{"formula": "GaMe3 adsorbed on a free monolayer of MoSe2", "case": "molecular adsorption, coverage 0.66 nm⁻²", "xc": "ωB97M-V//r2SCAN+rVV10", "remark": "not checked against measurements", "E_ad (negative values indicate attraction to the surface) [eV]": -0.58}
{"formula": "H2 adsorbed on Mo(110) with a precoverage of 3.6 PF3 nm⁻²", "case": "lateral cell area: 1.12 nm²", "xc": "RPBE//rev-vdW-DF2", "remark": "the same calculation in rev-vdW-DF2 missed its lab check on clean surfaces; it may split as it lands", "adsorption energy, with more negative values meaning stronger binding [eV]": -0.53}